Computed values

crystal	symmetry	theory	remark	energy of mixing from Al4CO4 and Al4CS4 in the Cmc21 structure [meV/atom]
orthorhombic Al₄CS₂O₂	Cmc2₁	MACE-MPA-0+D3(BJ) (machine-learned potential)	doubtful: the cell and its end members may not have kept one structure	80.65